At the mTASK level, phosphorus substituting for sulfur (site 3 of 5) in Mg3Cd3S5Te in Cm (sublattice concentration 1/15) (remark: doubtful) shows a computed widest band gap in the vicinity of the Fermi level of 2.924 eV.
At the optB86b-vdW level, copper substituting for manganese in Cu2Sb-type MnAlGe in P4/nmm (sublattice concentration 1/8) (remark: doubtful: it includes the strain energy of another functional's geometry) shows an energy of substitution of 0.62 eV.